[rev-vdW-DF2] the reaction cyclo[C(CH2CH3)CH2CH2CH2CH2CH]* → cyclo[C(CH2CH3)CH2CH2CH2CHCH]* + H* on Mo(321) (remark: this method missed its lab check): activation barrier relative to the adsorbed reactant = 0.25 eV, apparent activation barrier, referenced to the gas-phase reactant = -1.67 eV
[r²SCAN] a-InGaZnO4 at a low density of 5.24 g/cm³, Zn atom (neighbours O at 1.81, 1.83 and 2.02 Å; nearest metal Ga at 3.02 Å; 2.45 Å from the defect) at an O vacancy (charge +1; the missing O was bonded to 1 Ga and 3 Zn; nearest metals Ga at 1.8 Å, Zn at 2.5 Å, Zn at 2.5 Å, Zn at 2.7 Å and Zn at 3.7 Å) (remark: a learned potential made the glass; this form is never the stable one in HSE06): s-orbital spin population in the atom's PAW sphere = -0.001 electrons, spin-up minus spin-down p occupancy of the atom's PAW sphere = 0.004 electrons, spin-up minus spin-down d occupation in the atom's PAW sphere = 0.011 electrons
[transition-state theory on optB88-vdW//r2SCAN+rVV10] TiN(100) (clean surface), tetrakis(dimethylamido)hafnium adsorbed on a full inhibitor layer of butanethiol (bound by BuSH → C4H9S* + ½ H2; 5.6 per nm²), less one molecule per cell,, 1.78 nm² periodic slab, gas held at 10 Pa (remark: not checked against measurements; its electronic state is in doubt; the reference layer relaxed to a lower form; with estimated vibrations): log10 θ_mol,eq (fractional, non-reactive) at 250 °C = -8.0
[ωB97M-V/SMD//B3LYP-D4] Si-Cl bond breaking in SiH3-Cl (etchant: HF, solvent: water), 3 additional explicit water molecules, 1 M etchant, associative mechanism (remark: this method missed its lab check): Gibbs free energy of the reactant complex relative to the separated reactants at 25 °C = 23.9 kJ/mol, ΔG(separated reactants → TS1) for Si-F formation with 2 H transfers at 25 °C = 27.5 kJ/mol, ΔG of the adduct intermediate with respect to the separate reactants at 25 °C = 11.3 kJ/mol, Gibbs free energy of the product complex relative to the separated reactants at 25 °C = -9.3 kJ/mol
[r2SCAN+rVV10] slab model of the antipolar orthorhombic Pbca Hf0.5Zr0.5O2 (011) surface (free-standing, 8 cation layers), hkl relative to a 10.0 Å × 5.2 Å × 5.1 Å cell, alternating Hf and Zr cation planes, unpassivated (remark: not checked against measurements): mean bond length in cation plane 1 from the higher-E_vac surface = 2.042 angstrom, mean bond length in cation plane 2 from the higher-E_vac surface = 2.135 angstrom, mean bond length in cation plane 3 from the higher-E_vac surface = 2.147 angstrom, mean bond length in cation plane 4 from the higher-E_vac surface = 2.143 angstrom, mean bond length in cation plane 5 from the higher-E_vac surface = 2.143 angstrom, mean bond length in cation plane 6 from the higher-E_vac surface = 2.146 angstrom
[DFT-LDA] wurtzite GaN with Ca on 16.7% of the cation sites and Nb on 8.33% of the cation sites, stress-free, one quasi-random Ga36Ca8Nb4N48 cell, single domain (remark: not checked against measurements): C11 = 264 GPa, C12 = 127 GPa, C13 = 111 GPa, C33 = 250 GPa, C44 = 65 GPa
[r²SCAN] monoclinic HfO2 [P21/c, no. 14], complex formed by N at an interstitial site and Si incorporated on the Hf sublattice, charge +2, C1 symmetry, local vibrational mode: the 2nd highest of 4, an asymmetric O-N-O stretch (remark: its lab check passed, but had no case like this): harmonic wavenumber = 1150 cm-1, harmonic wavenumber after ¹⁴N → ¹⁵N isotopic substitution at the defect N atom = 1125 cm-1
[optB88-vdW//rev-vdW-DF2] Ta3Br7 [Cmce, no. 64] (remark: not checked against measurements): Gibbs formation energy at 200 °C under 1 bar Br2, from solid Ta, harmonic phonons = -0.866 eV/atom, Gibbs formation energy at 300 °C under 1 bar Br2, from solid Ta, harmonic phonons = -0.807 eV/atom, Gibbs formation energy at 400 °C under 1 bar Br2, from solid Ta, harmonic phonons = -0.749 eV/atom
[rev-vdW-DF2//r2SCAN+rVV10] α-AlF3(01-12) at its fivefold site, reaction Al* + 3 F* + SiI4(g) → Al vacancy + AlF2I(g) + SiFI3(g) at a top Al atom (originally bonded to 5 F), 1.92 nm² cell (remark: r2SCAN+rVV10 missed its lab check on which materials etch): ΔE_rxn per atom removed (overall reaction) = 4.60 eV
[ωB97M-V//r2SCAN+rVV10] amorphous Si3N4 with 4.3×10¹⁴ cm⁻² NH2 and 4.3×10¹⁴ cm⁻² NH, reaction Ge2H6 → Ge2H5* + H* (with the H going to the surface's N, opening one of the surface's Si-N bonds), 1.16 nm² supercell (remark: not checked against measurements; its edge-sharing tetrahedra may be unusually reactive; one patch of a glass that a learned potential made; the slab has a lower form): ΔE, separated reactants → adsorbed products = -0.01 eV
[RPBE//rev-vdW-DF2] SiCl2SiCl3* → SiCl3* + SiCl2* on the Si-terminated C49-TiSi2(021) surface (a < c < b): activation barrier relative to the adsorbed reactant = 0.75 eV
[r²SCAN] Bi-substituted Pbca ZrO2 (antipolar orthorhombic), Bi/(all cations) = 6.25%, compensating O vacancy site fraction = 1.56%, zero stress, one Zr30Bi2O63 special quasirandom structure (SQS) (remark: not checked against measurements): short lattice constant of the pseudocubic cell = 5.060 angstrom, pseudocubic lattice parameter bpc, with apc ≤ bpc ≤ cpc = 5.134 angstrom, longest edge of the pseudocubic cell = 5.297 angstrom
[RPBE//r2SCAN+rVV10] (101) surface of α-cristobalite SiO2 with a single-silanol density of 4.9 nm⁻², etch step (*O)3SiF + HCl(g) + H2O(g) → (*O)2SiClF + *OH + H2O(g) (HCl breaking the Si-O back bond, with H2O as the proton's relay), 1.63 nm² surface cell (remark: not checked against measurements; a better way to the gas may need less): desorption energy E_des of the volatile product = 0.19 eV
[harmonic transition-state theory on r2SCAN+rVV10//rev-vdW-DF2] the reaction Ti(CH3CH(CH2)CH3)Cl3* → Ti(CH3C(CH2)CH3)Cl3* + H* on Al-terminated γ-TiAl(110) (remark: the same calculation in rev-vdW-DF2 missed its lab check on barriers; the slab's lower magnetic state isn't used; further bonds break past the saddle): decadic logarithm of the forward rate coefficient in s⁻¹ at 200 °C = 6.3, decadic logarithm of the forward rate coefficient in s⁻¹ at 300 °C = 7.5, decadic logarithm of the forward rate coefficient in s⁻¹ at 400 °C = 8.3, log10 of the site-normalized backward rate constant in s⁻¹ at unit coverages, 300 °C = 8.5
[scalar-relativistic CCSD(T)] argon–xenon neutral-atom pair in isolation, head-on impact, CM-frame energies, lowest electronic state obtained (remark: the same calculation in r2SCAN missed its lab check on noble gases' repulsion below 80 eV): distance of closest approach at 1000 eV = 0.603 angstrom, distance of closest approach at 3000 eV = 0.4069 angstrom
[r²SCAN] a-InGaO (In:Ga = 1:5), O atom (bonded to 3 Ga; 3.43 Å from the defect) at an O vacancy holding two H (charge 0; as two H on metals; the missing O was bonded to 1 In and 3 Ga; nearest metals Ga at 2.1 Å, Ga at 2.1 Å, In at 2.3 Å, Ga at 2.8 Å and In at 3.5 Å) (remark: not checked against measurements; a learned potential made the glass; with the core hole its sign may differ): initial-state O 1s core-level binding energy shift relative to the O average in the defect-free film = -0.73 eV, change in the atom's initial-state O 1s binding energy on introducing the defect = -0.04 eV